Task: estimate the RPBE ΔSCF on r²SCAN+rVV10 geometries result for a Mo atom (bonded to 2 O and 2 Cl, and to 2 Pt of the surface) of intact adsorbed MoO2Cl2 on bare Pt(111) (coverage 0.94 per nm²) (remark: not checked against measurements; partly dissociated, with a bond stretched by over 18%; less sure for a transition metal in a compound).
Answer: core-level Mo 3d5/2 binding-energy shift (relative to Mo bonded to 2 O and 2 Cl in gaseous MoO2Cl2, after adding the adsorbate-free surface's work function) -3.99 eV

Q: What does HSE06 hybrid DFT give for hydrogen interstitial near the heterointerface of an amorphous La₂O₃ film on amorphous SiO₂ (depth of 5.3 Å in amorphous La₂O₃ from interface 2, 1 O neighbor(s) in charge state +1, 3 La neighbor(s) in charge state -1, EF = E_VBM of a-La₂O₃, referenced to molecular H₂) (remark: one site in one model; not converged with the cell's size; not checked against measurements)?
A: The formation energy (charge -1) is 3.20 eV.

Task: estimate the HSE06 ΔSCF on r²SCAN+rVV10 geometries result for a Si atom (bonded to 2 H and 2 Cl, and to 2 N of the surface) of intact adsorbed SiH2Cl2 on β-Si₃N₄(101̄0) surface with 4.5 NH₂ and 4.5 NH groups per nm² (adsorption density 0.76 nm⁻²) (remark: not checked against measurements).
Answer: core-level Si 2p3/2 binding-energy shift (relative to Si bonded to 2 H and 2 Cl in gaseous SiH2Cl2) -3.40 eV

Q: What does TASK on r²SCAN geometries give for C-substituted GaSb (F-43m, Ga-site dopant fraction 6.25%, dopant concentration 1.1×10²¹ cm⁻³) (neutral dopant repeated periodically, cell clamped at the dopant-free r2SCAN+rVV10 lattice, SO coupling ignored) (remark: not checked against measurements; its carriers are neither clearly free nor bound)?
A: The energy of the conduction valley at L relative to the band edge (undoped host) is 0.225 eV and the energy of the conduction valley at 0.81 of the way from Γ to X relative to the band edge (undoped host) is 0.683 eV.

Task: estimate the binary-encounter-Bethe (BEB) theory on G0W0 levels//ωB97X-D3(BJ) result for gaseous POI2 (name: diiodooxophosphorus) (remark: this method missed its lab check).
Answer: peak total electron-impact ionization cross section 15.1 Å²

Task: estimate the LAK on r²SCAN geometries result for a Zn atom (bonded to 5 O; to 4 O without the defect; 2.61 Å from the defect) at an O vacancy (charge +2; the missing O was bonded to 1 Ga and 2 Zn; nearest metals Ga at 2.2 Å, Zn at 2.4 Å, Zn at 2.6 Å, Ga at 3.2 Å and Ga at 3.5 Å) in amorphous In-Ga-Zn-O (In:Ga:Zn = 1:4:1) (remark: such values missed their lab check; a learned potential made the glass; includes a lasting rearrangement of the glass).
Answer: quadrupole coupling C_Q of ⁶⁷Zn -33.3 MHz

Q: What does LAK on r²SCAN geometries give for an O atom (bonded to 2 In and 2 Zn; 3.30 Å from the defect) at interstitial H (charge +1; as a hydroxyl; nearest metals In at 2.5 Å, In at 2.6 Å, Zn at 2.7 Å, In at 2.8 Å and Zn at 2.9 Å) in amorphous indium zinc oxide with an atomic In:Zn ratio of 2:1 (remark: such values missed their lab check; a learned potential made the glass; the sign means little, as η is near 1)?
A: The quadrupole coupling C_Q of ¹⁷O is 3.29 MHz.

Q: What does LAK on r²SCAN geometries give for an In atom (neighbours O at 2.05, 2.07, 2.10, 2.16 and 2.18 Å; nearest metal Ga at 2.99 Å; 4.82 Å from the defect) at an O vacancy (charge +1; the missing O was bonded to 3 Ga; nearest metals Ga at 1.9 Å, Ga at 2.0 Å, Ga at 2.4 Å, Ga at 2.9 Å and In at 3.7 Å) in amorphous indium gallium oxide with an atomic In:Ga ratio of 1:5 (remark: not checked against measurements; a learned potential made the glass; the isotropic part lacks core polarization; this form is never the stable one in HSE06)?
A: The isotropic ¹¹⁵In hyperfine coupling is 43.9 MHz, the principal ¹¹⁵In hyperfine value (smallest in size) is 41.1 MHz, the principal ¹¹⁵In hyperfine value (middle in size) is 41.6 MHz and the principal ¹¹⁵In hyperfine value (largest in size) is 49.0 MHz.

Task: estimate the r2SCAN meta-GGA result for the In-Mn pair (In on Ag's site and Mn on Ag's site) in Ag in Fm-3m (108-site supercell) (remark: this method missed its lab check on indium's pairs in Cu and Ag).
Answer: binding energy (of the most stable configuration found, positive if they attract) 0.006 eV

Q: What does PBEsol + Landauer transport give for grain-boundary Mn in bcc Mo (Σ5 (001) twist) (on Mo sites, solute coverage 1.01 atoms/nm²) (remark: the same calculation in r2SCAN missed its lab check on pure metals' clean boundaries; what a magnetic solute adds depends strongly on the functional; the functionals differ on the solute's moment; may not be converged)?
A: The specific resistance added to the clean boundary's is 0.010 fΩ m², the specific resistance is 1.08 fΩ m², the mean electron reflection probability is 57.9 % and the Landauer conductance per area is 0.5363 ×10¹⁵ S/m².

Q: What does detailed balance with unit sticking on optB88-vdW//rev-vdW-DF2 give for CH₃CH₂CHCH₂/Ir(100) (remark: the same calculation in rev-vdW-DF2 missed its lab check on binding energies)?
A: The log10 of the desorption rate constant in s⁻¹ (200 °C) is -0.6, the log10 of the desorption rate constant in s⁻¹ (300 °C) is 2.6 and the log10 of the desorption rate constant in s⁻¹ (400 °C) is 4.8.

Task: estimate the r²SCAN+rVV10 result for the reaction La-O + HCl → La-Cl + H-O of one molecule with one La-O bond in amorphous La2Hf2O7 (at one 2.41 Å bond picked for a low transition state and for a low product, with the attacked La bonded to 6 O, and the leaving O to 1 Hf and 2 La at angles of 86° and 117° to the bond) (remark: this method missed its lab check on reaction energies; a learned potential made the glass; other bonds change too; the search is unsure in glasses with a metal; the molecule falls apart with no barrier; the attacked bond doesn't fully break; the energy may include a settling of the glass).
Answer: free energy of reaction (each gas at 1 bar, 25 °C) -1.81 eV, free energy of reaction (each gas at 1 bar, 400 °C) -1.24 eV and free energy of reaction (each gas at 1 bar, 900 °C) -0.51 eV

Q: What does HSE06 hybrid DFT give for Nb on Hf's site next to Sc on Hf's site in monoclinic HfO2 in P21/c (in its lowest form at each charge) (remark: not checked against measurements)?
A: The relaxation volume (charge -1, Fermi level at the valence band top) is -0.9 Å³ and the relaxation volume (charge -1, Fermi level at the conduction band bottom) is -1.0 Å³.

Q: What does r2SCAN meta-GGA give for an In atom (bonded to 6 O; 2.65 Å from the defect) at interstitial H (charge +1; as a hydroxyl; nearest metals Ga at 2.4 Å, Ga at 2.6 Å, Ga at 2.6 Å, In at 2.6 Å and In at 2.9 Å) in amorphous In-Ga-Zn-O (In:Ga:Zn = 3:2:1) (remark: such values missed their lab check, which had only other elements; a learned potential made the glass)?
A: The quadrupole coupling C_Q of ¹¹⁵In is 202 MHz and the field-gradient asymmetry η is 0.89.

Task: estimate the r2SCAN meta-GGA result for an O atom (bonded to 4 In; 3.44 Å from the defect) at an O vacancy (charge +2; the missing O was bonded to 2 In and 1 Zn; nearest metals Zn at 1.7 Å, In at 2.5 Å, In at 2.6 Å, In at 3.4 Å and In at 3.5 Å) in amorphous In-Ga-Zn-O (In:Ga:Zn = 10:1:1) (remark: such values missed their lab check; a learned potential made the glass; the sign means little, as η is near 1).
Answer: quadrupole coupling C_Q of ¹⁷O -1.80 MHz and field-gradient asymmetry η 0.96

Q: What does LAK with a full core hole on r²SCAN geometries give for an O atom (of a hydroxyl; neighbours Zn at 2.00 Å (which has 4 O), Zn at 2.11 Å (4 O), Zn at 2.14 Å (4 O); H at 0.972 Å; 0.97 Å from the defect) at interstitial H (charge +1; as a hydroxyl; nearest metals Zn at 2.4 Å, Zn at 2.5 Å, Zn at 2.5 Å, Zn at 2.6 Å and Zn at 2.6 Å) in amorphous gallium zinc oxide with an atomic Ga:Zn ratio of 1:5 (remark: such values missed their lab check; a learned potential made the glass)?
A: The shift of the onset of the O K-edge absorption (relative to the same atom without the defect) is 1.40 eV and the shift of the centroid of the O K-edge absorption (relative to the same atom without the defect) is 0.78 eV.

Q: What does r²SCAN+rVV10//rev-vdW-DF2 give for adsorbed layer of F atoms on Rh(100) (in-plane cell area 1.16 nm²) (remark: lies above a mixture of thinner and denser layers in rev-vdW-DF2)?
A: The mean formation energy per adsorbate (16.3 per nm², against F2(g)) is -2.48 eV.

Task: estimate the r²SCAN with semicore states result for an O atom (bonded to 1 In and 2 Ga at 1.83 to 2.25 Å) in amorphous indium gallium oxide with an atomic In:Ga ratio of 2:1 (quenched sample no. 8, free of defects) (remark: such values missed their lab check; a learned potential made the glass).
Answer: quadrupole coupling C_Q of ¹⁷O 5.50 MHz

Task: estimate the PBEsol ΔSCF on r²SCAN+rVV10 geometries result for a C atom (bonded to H, N and 2 C; one of 2 alike) of intact adsorbed SiH3(NiPr2) on bare (001) surface of C54-TiSi₂ (adsorption density 0.64 nm⁻²) (remark: not checked against measurements; the thin slab distorts; the surface is metastable, as it has a lower form; a bond of the surface opens; the hole is probably overscreened in this small cell; a charge-transfer final state, so the main line may lie higher).
Answer: core-level C 1s binding-energy shift (relative to C bonded to H, N and 2 C in gaseous SiH3(NiPr2), after adding the adsorbate-free surface's work function) -1.41 eV

Task: estimate the r²SCAN ΔSCF on r²SCAN+rVV10 geometries result for a C atom (bonded to 2 C and S) of intact adsorbed PhSH on hydroxylated monoclinic ZrO₂ (1̄11) facet with 4.5 μ-OH groups per nm² (adsorption density 0.75 nm⁻²) (remark: not checked against measurements; at best metastable, as a reacted form is lower).
Answer: core-level C 1s binding-energy shift (relative to C bonded to 2 C and S in gaseous PhSH) -0.64 eV, initial-state part of the C 1s shift (relative to C bonded to 2 C and S in gaseous PhSH) 0.49 eV and final-state (screening) part of the C 1s shift (relative to C bonded to 2 C and S in gaseous PhSH) -1.13 eV

Task: estimate the PBEsol on r²SCAN geometries result for an Y atom inserted into amorphous LaAlO₃ (electron chemical potential at midgap) (remark: not checked against measurements; a learned potential made the glass).
Answer: most stable charge state 3 e

Q: What does r2SCAN meta-GGA give for a germanium–nitrogen defect pair (Ge_{Ga}–Nᵢ) in α-gallium(III) nitride (charge +1, C1 but nearly Cs symmetry, local vibrational mode: the 2nd highest of 4, an asymmetric Ge-N-Ga stretch)?
A: The harmonic wavenumber is 818 cm-1 and the harmonic wavenumber (¹⁵N in place of ¹⁴N at the defect's N) is 797 cm-1.

Q: What does r²SCAN (VASP) give for S substituting for Si at an intrinsic stacking fault (ISF) on (111) in carborundum in F4̄3m (charge state 0)?
A: The relaxation volume (far from the fault) is 1.6 Å³.

Q: What does LC-ωPBE-D3(BJ)/SMD//B3LYP-D4 give for the wet-etch step in which aqueous OH⁻ cleaves the Si-Si bond of SiH₂-SiH₂ in the SiH₂(SiH₂)₄ ring representing amorphous silicon (3 added explicit waters, c(etchant) = 1 mol/L, along the associative path) (remark: this method missed its lab check)?
A: The Gibbs energy barrier at 25 °C (largest rise from the reactants or any minimum reached first) is 68.8 kJ/mol and the log10 of the Eyring rate per bond in s⁻¹ (25 °C, 1 mol/L of etchant) is 0.7.

Task: estimate the r²SCAN + transition-state theory with a kT/h prefactor result for an interfacial Ge dangling bond (O₂Ge back-bonds) at the Ge(001)/GeO₂ interface, structural model 2 (1.1 Å into the amorphous GeO2 from interface 1, total charge 0, reaction: Ge-H + H′2 → Ge-H′ + HH′) (remark: one path at one site in one model; not checked against measurements).
Answer: log10 of the zero-point-corrected forward rate per second (at 125 °C) -21.2, log10 of the zero-point-corrected forward rate per second (at 400 °C) -7.0, log10 of the zero-point-corrected reverse rate per second (at 125 °C) -14.6 and log10 of the zero-point-corrected reverse rate per second (at 400 °C) -3.1

Task: estimate the HSE06-D3(BJ)//r²SCAN+rVV10 result for the etch step Cl(g) → Cl (on the site's own Si), with the surface's Ge-Si parted (the first reaction of Cl• near the Si-Si back bond of (*Ge)(*Si)SiCl2; once the site has reacted with 1 Cl2; Ge in place of one of the site's Si neighbours) on Cl-Si(100) surface (2×1, 1 Cl on each dimer atom) (simulation cell of 1.18 nm²) (remark: includes the strain of a crowded layer; its k-points omit Γ, so the gap may be too wide).
Answer: calculated gap of the thin slab with its surface states (before the step) 1.93 eV, highest occupied level of the slab (before the step, relative to vacuum) -6.42 eV, lowest unoccupied level of the slab (before the step, relative to vacuum) -4.49 eV and calculated gap of the thin slab with its surface states (with the products adsorbed) 1.17 eV

Task: estimate the result of a collision-limit estimate on ωB97M-V//PBE0-D3(BJ) for the gas-phase reaction InH3(py) → InH3 + pyridine (py: pyridine) (remark: not checked against measurements).
Answer: log10 of an upper bound on the high-pressure rate constant in s⁻¹ (200 °C) 7.9, log10 of an upper bound on the high-pressure rate constant in s⁻¹ (300 °C) 9.4 and log10 of an upper bound on the high-pressure rate constant in s⁻¹ (400 °C) 10.5

Q: What does r²SCAN+rVV10 give for the reaction Zn(C2H5)2(g) → ZnC2H5* + C2H5* (dissociative adsorption) at the two atoms of one dimer (bare As and bare As) on clean GaAs(001) β2(2×4) (for a top dimer in a 2.55 nm² periodic cell) (remark: this method missed its lab check on barriers)?
A: The activation barrier (from the adsorbed state) is 1.27 eV, the transition-state energy (relative to the separated reactants) is 0.55 eV, the reverse barrier is 1.93 eV and the overall barrier (largest rise from any state to a later one) is 1.27 eV.

Task: estimate the r2SCAN meta-GGA result for a Ga atom (bonded to 4 O; 3.74 Å from the defect) at an O vacancy holding one H (charge +1; as H on metal; the missing O was bonded to 2 Ga and 1 Zn; nearest metals Ga at 2.1 Å, Zn at 2.4 Å, Ga at 2.5 Å, Ga at 2.6 Å and Zn at 3.2 Å) in amorphous gallium zinc oxide with an atomic Ga:Zn ratio of 2:1 (remark: not checked against measurements; a learned potential made the glass; without the cell's charged background, about 0.2 eV higher per unit of positive charge; with the core hole its sign may differ).
Answer: initial-state Ga 1s binding-energy shift (relative to its element's mean in the defect-free film) 0.74 eV and initial-state Ga 1s binding-energy shift (relative to the same atom without the defect) 0.29 eV

Q: What does HSE06-D3(BJ)//r²SCAN+rVV10 give for the ligand transfer F* + In(CH3)3 → CH3* + InF(CH3)2, which hands CH3 to a top Si atom (originally bonded to 3 O and 1 F) on amorphous SiO2 with 4.1 F per nm² (1.45 nm² cell) (remark: not checked against measurements; one patch of a glass that a learned potential made; the surface is metastable, as it has a lower form)?
A: The adsorption energy before reaction (negative if bound) is -0.74 eV, the reaction energy (from the separated reactants to the separated products) is 0.11 eV, the reaction energy (from the separated reactants to the adsorbed products, before desorption) is -0.58 eV and the desorption energy of the gaseous product is 0.68 eV.

Q: What does r²SCAN+rVV10 give for a shorted capacitor of wurtzite Zn0.67Mg0.33O (0001) between W-ended WN(0001) electrodes (8 cation planes thick, ordered alloy with zigzag chains of the rarer cation, NiAs-type WN strained to fit the film, single domain, planes counted from the interface that the polarization points away from) (remark: not checked against measurements; an interface reacted)?
A: The mean cation Bader charge in cation plane 1 is 1.02 e, the mean cation Bader charge in cation plane 2 is 1.40 e, the mean cation Bader charge in cation plane 3 is 1.40 e, the mean cation Bader charge in cation plane 4 is 1.40 e, the mean cation Bader charge in cation plane 5 is 1.40 e and the mean cation Bader charge in cation plane 6 is 1.40 e.

Task: estimate the HSE06 hybrid DFT result for a silicon–oxygen defect pair (Si_{La}–Oᵢ) in hexagonal lanthanum(III) oxide in P3̄m1 (charge 0, spin 1/2, about C1 symmetry, nucleus: La with 8 O at 2.40 to 2.80 Å, 2.79 Å from the atom with the most spin, mean of 2 alike) (remark: this charge is never the stable one).
Answer: net spin on the atom (in its Voronoi cell) -0.007 electrons, net p spin on the atom (in its PAW sphere) -0.001 electrons, net d spin on the atom (in its PAW sphere) -0.003 electrons and net f spin on the atom (in its PAW sphere) -0.001 electrons